When ruthenia (RuO₂) in #136 (rutile-type, tension parallel to [001] (other stress components fully relaxed)) is calculated with RPBE, the tensile Cauchy stress σ at a strain of 1% is 3.81 GPa, the tensile Cauchy stress σ at a strain of 2.5% is 9.53 GPa, the tensile Cauchy stress σ at a strain of 5% is 18.7 GPa, the tensile Cauchy stress σ at a strain of 7.5% is 27.0 GPa, the tensile Cauchy stress σ at a strain of 10% is 33.9 GPa and the tensile Cauchy stress σ at a strain of 12.5% is 39.4 GPa.
We ran r²SCAN on AlP in F-43m (in tension along [100], other stresses relaxed) (remark: past the first instability in r2SCAN) and found that its tensile Cauchy stress σ at a strain of 32.5% is 34.0 GPa, its tensile Cauchy stress σ at a strain of 35% is 34.5 GPa, its tensile Cauchy stress σ at a strain of 37.5% is 34.6 GPa and its tensile Cauchy stress σ at a strain of 40% is 33.7 GPa.
We ran r²SCAN on an ordered alloy with Cr on 1 of 8 Ti sites in titanium(III) nitride (TiN) in #225 (neutral Ti7CrN8 cell of symmetry Fm-3m, in tension along [100], other stresses relaxed) (remark: the structure may change to another form before the highest stress; the magnetic moment jumps along the path) and found that its tensile Cauchy stress σ at a strain of 22.5% is 28.3 GPa and its tensile Cauchy stress σ at a strain of 25% is 27.4 GPa.
We ran RPBE on strontium difluoride (SrF₂) in #225 (fluorite lattice, pulled along [111], free to deform laterally and in shear) and found that its tensile Cauchy stress σ at a strain of 15% is 3.65 GPa and its tensile Cauchy stress σ at a strain of 17.5% is 3.43 GPa.
We ran r²SCAN on an ordered alloy with Zr on 1 of 16 W sites in wolfram (W) in #229 (uncharged W₁₅Zr ordered cell, symmetry Pm-3m, pulled along [100] under uniaxial stress) and found that its tensile Cauchy stress σ at a strain of 15% is 30.9 GPa, its tensile Cauchy stress σ at a strain of 17.5% is 30.6 GPa and its tensile Cauchy stress σ at a strain of 20% is 28.8 GPa.
We ran RPBE on hafnium metal (Hf) in #194 (under uniaxial tension along [10-10], all other stress components relaxed) and found that its tensile Cauchy stress σ at a strain of 1% is 1.41 GPa, its tensile Cauchy stress σ at a strain of 2.5% is 3.36 GPa and its tensile Cauchy stress σ at a strain of 5% is 6.18 GPa.
When zirconium(IV) oxide (ZrO₂) in #137 (tetragonal phase, tensile loading in the [110] direction, all other stress components relaxed) is calculated with r²SCAN, the tensile Cauchy stress σ at a strain of 1% is 4.26 GPa and the tensile Cauchy stress σ at a strain of 2.5% is 10.5 GPa.
We ran r²SCAN on an ordered alloy with Sb on 1 of 16 Cu sites in copper (Cu) in #225 (Cu₁₅Sb (neutral, Im-3m), loaded in tension along [110] with the transverse and shear stresses relaxed) and found that its tensile Cauchy stress σ at a strain of 1% is 1.14 GPa, its tensile Cauchy stress σ at a strain of 2.5% is 2.46 GPa, its tensile Cauchy stress σ at a strain of 5% is 3.65 GPa, its tensile Cauchy stress σ at a strain of 6.2% is 3.95 GPa, its tensile Cauchy stress σ at a strain of 7.5% is 4.02 GPa and its tensile Cauchy stress σ at a strain of 8.1% is 3.98 GPa.
When tantalum(III) nitride (TaN) in #189 (ε-phase, tensile loading axis [0001], lateral and shear stresses relaxed) is calculated with GGA-PBEsol, the tensile Cauchy stress σ at a strain of 15% is 57.1 GPa and the tensile Cauchy stress σ at a strain of 17.5% is 62.1 GPa.
We ran GGA-PBEsol on aluminium nitride (AlN) in #216 (under uniaxial tension along [100], all other stress components relaxed) and found that its tensile Cauchy stress σ at a strain of 15% is 37.9 GPa, its tensile Cauchy stress σ at a strain of 17.5% is 45.2 GPa and its tensile Cauchy stress σ at a strain of 20% is 52.3 GPa.
We ran RPBE on Ti5Si3 in P63/mcm (Mn5Si3-type structure, in tension along [2-1-10], other stresses relaxed) and found that its tensile Cauchy stress σ at a strain of 15% is 23.0 GPa, its tensile Cauchy stress σ at a strain of 17.5% is 24.7 GPa, its tensile Cauchy stress σ at a strain of 20% is 25.3 GPa, its tensile Cauchy stress σ at a strain of 20.7% is 25.3 GPa, its tensile Cauchy stress σ at a strain of 21.2% is 25.2 GPa and its tensile Cauchy stress σ at a strain of 21.9% is 24.8 GPa.
When HfN in Fm-3m (in tension along [111], other stresses relaxed) is calculated with GGA-PBEsol (remark: past the first instability in r2SCAN), the tensile Cauchy stress σ at a strain of 20% is 61.3 GPa, the tensile Cauchy stress σ at a strain of 22.5% is 68.0 GPa, the tensile Cauchy stress σ at a strain of 25% is 74.2 GPa, the tensile Cauchy stress σ at a strain of 27.5% is 79.7 GPa, the tensile Cauchy stress σ at a strain of 30% is 84.7 GPa and the tensile Cauchy stress σ at a strain of 32.5% is 89.1 GPa.
When an ordered alloy with B on 1 of 8 Ga sites in gallium monoarsenide (GaAs) in #216 (neutral Ga₇BAs₈ supercell, space group F-43m, uniaxial tension along [111], all other stress components relaxed) is calculated with r²SCAN (remark: the structure may change to another form before the highest stress), the tensile Cauchy stress σ at a strain of 10% is 9.55 GPa, the tensile Cauchy stress σ at a strain of 12.5% is 10.0 GPa, the tensile Cauchy stress σ at a strain of 13.8% is 10.4 GPa, the tensile Cauchy stress σ at a strain of 15% is 10.8 GPa, the tensile Cauchy stress σ at a strain of 17.5% is 11.3 GPa and the tensile Cauchy stress σ at a strain of 20% is 11.1 GPa.
We ran r²SCAN on cadmium(II) telluride (CdTe) in #216 (under uniaxial tension along [211], all other stress components relaxed) and found that its tensile Cauchy stress σ at a strain of 15% is 5.68 GPa, its tensile Cauchy stress σ at a strain of 17.5% is 6.22 GPa, its tensile Cauchy stress σ at a strain of 19% is 6.33 GPa, its tensile Cauchy stress σ at a strain of 20% is 6.29 GPa, its tensile Cauchy stress σ at a strain of 21.2% is 6.10 GPa and its tensile Cauchy stress σ at a strain of 22.5% is 5.58 GPa.
When an ordered alloy with N on 1 of 8 P sites in indium monophosphide (InP) in #216 (neutral In₈P₇N supercell, space group F-43m, uniaxial tension along [111], all other stress components relaxed) is calculated with RPBE, the tensile Cauchy stress σ at a strain of 1% is 0.98 GPa, the tensile Cauchy stress σ at a strain of 2.5% is 2.42 GPa, the tensile Cauchy stress σ at a strain of 5% is 4.64 GPa, the tensile Cauchy stress σ at a strain of 6.2% is 5.62 GPa, the tensile Cauchy stress σ at a strain of 7.5% is 6.49 GPa and the tensile Cauchy stress σ at a strain of 8.1% is 6.66 GPa.
When an ordered alloy with S on 1 of 16 Si sites in elemental silicon (Si) in #227 (neutral Si₁₅S supercell, space group R3m, uniaxial tension along [111], all other stress components relaxed) is calculated with r²SCAN (remark: the cell distorts with no load, and only one orientation of that was followed; a metastable form, as the cell has a lower one with no load), the tensile Cauchy stress σ at a strain of 1% is 1.55 GPa, the tensile Cauchy stress σ at a strain of 2.5% is 3.81 GPa, the tensile Cauchy stress σ at a strain of 5% is 7.33 GPa and the tensile Cauchy stress σ at a strain of 7.5% is 10.5 GPa.
When NiAl in Pm-3m (in uniaxial strain normal to (110), lateral lattice held) is calculated with r²SCAN (remark: past the first instability in r2SCAN), the tensile Cauchy stress σ at a strain of 12% is 25.4 GPa, the tensile Cauchy stress σ at a strain of 15% is 28.2 GPa, the tensile Cauchy stress σ at a strain of 18% is 29.9 GPa, the tensile Cauchy stress σ at a strain of 21% is 30.5 GPa, the tensile Cauchy stress σ at a strain of 24% is 30.4 GPa and the tensile Cauchy stress σ at a strain of 27% is 29.3 GPa.
When scandium trialuminide (Al₃Sc) in #221 (L1_2 structure, at 8 GPa hydrostatic pressure, uniaxial tension along [111], other stresses relaxed, stress and strain measured from the pressurized state) is calculated with RPBE, the tensile Cauchy stress σ at a strain of 1% is 2.17 GPa, the tensile Cauchy stress σ at a strain of 2.5% is 5.13 GPa, the tensile Cauchy stress σ at a strain of 5% is 9.35 GPa, the tensile Cauchy stress σ at a strain of 7.5% is 12.8 GPa, the tensile Cauchy stress σ at a strain of 10% is 15.7 GPa and the tensile Cauchy stress σ at a strain of 12.5% is 18.1 GPa.
When an ordered alloy with Nb on 1 of 16 Mo sites in molybdenum (Mo) in #229 (uncharged Mo₁₅Nb ordered cell, symmetry Pm-3m, pulled along [100] under uniaxial stress) is calculated with RPBE, the tensile Cauchy stress σ at a strain of 12.5% is 27.1 GPa, the tensile Cauchy stress σ at a strain of 13.8% is 26.9 GPa and the tensile Cauchy stress σ at a strain of 15% is 25.9 GPa.
When W5Si3 in I4/mcm (W5Si3-type structure, in tension along [001], other stresses relaxed) is calculated with r²SCAN (remark: past the first instability in r2SCAN), the tensile Cauchy stress σ at a strain of 37.5% is 32.2 GPa, the tensile Cauchy stress σ at a strain of 40% is 32.2 GPa, the tensile Cauchy stress σ at a strain of 42.5% is 31.9 GPa and the tensile Cauchy stress σ at a strain of 45% is 31.2 GPa.
We ran r²SCAN on barium metastannate (BaSnO₃) in #221 (cubic perovskite structure, stretched along [111] with the remaining stresses relaxed to zero) (remark: past the first instability in r2SCAN) and found that its tensile Cauchy stress σ at a strain of 12.5% is 24.7 GPa, its tensile Cauchy stress σ at a strain of 15% is 28.0 GPa, its tensile Cauchy stress σ at a strain of 17.5% is 30.9 GPa, its tensile Cauchy stress σ at a strain of 20% is 33.3 GPa, its tensile Cauchy stress σ at a strain of 22.5% is 35.2 GPa and its tensile Cauchy stress σ at a strain of 25% is 36.5 GPa.
We ran RPBE on zinc telluride (ZnTe) in #216 (under uniaxial tension along [111], all other stress components relaxed) and found that its tensile Cauchy stress σ at a strain of 12.5% is 5.06 GPa and its tensile Cauchy stress σ at a strain of 15% is 4.34 GPa.
When ruthenium monosilicide (RuSi) in #221 (under uniaxial tension along [221], all other stress components relaxed) is calculated with GGA-PBEsol, the tensile Cauchy stress σ at a strain of 1% is 2.22 GPa, the tensile Cauchy stress σ at a strain of 2.5% is 5.69 GPa and the tensile Cauchy stress σ at a strain of 5% is 10.9 GPa.
We ran r²SCAN on Co in P63/mmc (in uniaxial strain normal to (11-20), lateral lattice held) (remark: past the peak, where the crystal may have given way) and found that its tensile Cauchy stress σ at a strain of 4.9% is -3.55 GPa.
We ran GGA-PBEsol on zinc monoselenide (ZnSe) in #216 (under uniaxial tension along [110], all other stress components relaxed) and found that its tensile Cauchy stress σ at a strain of 15% is 8.22 GPa, its tensile Cauchy stress σ at a strain of 17.5% is 8.83 GPa, its tensile Cauchy stress σ at a strain of 20% is 9.25 GPa, its tensile Cauchy stress σ at a strain of 22.5% is 9.52 GPa, its tensile Cauchy stress σ at a strain of 25% is 9.58 GPa and its tensile Cauchy stress σ at a strain of 27.5% is 9.53 GPa.
We ran GGA-PBEsol on SiO2 in P42/mnm (rutile-type structure, in tension along [110], other stresses relaxed) (remark: past the first instability in r2SCAN) and found that its tensile Cauchy stress σ at a strain of 5% is 21.7 GPa, its tensile Cauchy stress σ at a strain of 7.5% is 28.1 GPa, its tensile Cauchy stress σ at a strain of 10% is 31.9 GPa, its tensile Cauchy stress σ at a strain of 12.5% is 33.9 GPa, its tensile Cauchy stress σ at a strain of 15% is 34.5 GPa and its tensile Cauchy stress σ at a strain of 17.5% is 33.9 GPa.
We ran r²SCAN on titanium(IV) oxide (TiO₂) in #141 (anatase structure, uniaxial tension along [100], all other stress components relaxed) (remark: past the first instability in r2SCAN) and found that its tensile Cauchy stress σ at a strain of 20% is 25.3 GPa, its tensile Cauchy stress σ at a strain of 22.5% is 25.4 GPa, its tensile Cauchy stress σ at a strain of 25% is 25.2 GPa and its tensile Cauchy stress σ at a strain of 27.5% is 24.7 GPa.
We ran r²SCAN on elemental ruthenium (Ru) in #225 (relaxed [111] tensile loading at a fixed hydrostatic pressure of 8 GPa, with the pressurized crystal as the stress and strain reference) and found that its tensile Cauchy stress σ at a strain of 1% is 6.44 GPa and its tensile Cauchy stress σ at a strain of 2.5% is 15.5 GPa.
When titanium monoaluminide (TiAl) in #123 (L1₀, uniaxial tension along [100], other stresses relaxed) is calculated with RPBE (remark: past the first instability in r2SCAN), the tensile Cauchy stress σ at a strain of 15% is 15.5 GPa, the tensile Cauchy stress σ at a strain of 17.5% is 16.2 GPa and the tensile Cauchy stress σ at a strain of 18.8% is 16.0 GPa.
When an ordered alloy with Sc on 1 of 8 Ga sites in GaN in P63mc (wurtzite structure, neutral Ga7ScN8 cell of symmetry P3m1, in tension along [0001], other stresses relaxed) is calculated with r²SCAN, the tensile Cauchy stress σ at a strain of 1% is 2.91 GPa, the tensile Cauchy stress σ at a strain of 2.5% is 7.31 GPa, the tensile Cauchy stress σ at a strain of 5% is 14.5 GPa, the tensile Cauchy stress σ at a strain of 7.5% is 21.1 GPa, the tensile Cauchy stress σ at a strain of 10% is 26.6 GPa and the tensile Cauchy stress σ at a strain of 12.5% is 30.0 GPa.
When zirconium(IV) carbide (ZrC) in #225 (under uniaxial tension along [110], all other stress components relaxed) is calculated with RPBE, the tensile Cauchy stress σ at a strain of 1% is 3.63 GPa, the tensile Cauchy stress σ at a strain of 2.5% is 8.84 GPa, the tensile Cauchy stress σ at a strain of 5% is 16.8 GPa, the tensile Cauchy stress σ at a strain of 7.5% is 23.7 GPa, the tensile Cauchy stress σ at a strain of 10% is 29.6 GPa and the tensile Cauchy stress σ at a strain of 12.5% is 34.6 GPa.
We ran GGA-PBEsol on RhAl in Pm-3m (in tension along [100], other stresses relaxed) and found that its tensile Cauchy stress σ at a strain of 15% is 16.6 GPa, its tensile Cauchy stress σ at a strain of 17.5% is 19.2 GPa, its tensile Cauchy stress σ at a strain of 20% is 21.4 GPa, its tensile Cauchy stress σ at a strain of 22.5% is 23.2 GPa and its tensile Cauchy stress σ at a strain of 25% is 25.2 GPa.